## CH2C(O)CHCC* fragmentation step giving CCCHCO* + CH2* on an Ru(10-11) slab
r2SCAN+rVV10//rev-vdW-DF2 results
remark: the same calculation in rev-vdW-DF2 missed its lab check
energy barrier for the surface reaction from the adsorbed initial state: 1.06 eV